We ran TM on a (100) slab of ordered Mg$_{0.4}$Cd$_{0.6}$Te (space group Imm2) (4.6 Å thick layer) and found that its valence band maximum below the vacuum level is 5.68 eV.